First-principles data

When GdNa3Cl6 [R-3, no. 148] is calculated with r2SCAN+rVV10, the ΔHf is -2.3 eV per atom.